First-principles data

With r²SCAN+D4, we obtain for the (010) surface plane of orthorhombic AlAg5 (space group #65) (6.0 Å film) (remark: doubtful) a work function of 4.29 eV. With GGA-PBEsol, we obtain for the (010) surface plane of monoclinic Sn6AsTe3S2 (space group #12) (19.1 Å film) a surface energy of 0.30 J/m2. Calculations on a neutral silicon-site vacancy (VSi) in orthorhombic Ge5Si2 (space group #74) (28-atom cell) with HSE yield a theoretical gap between filled and empty levels of 0.000 eV. Calculations on orthorhombic CuLi4NCl2 (space group #71) with GGA-PBEsol yield an energy of formation of -1.08 eV/atom.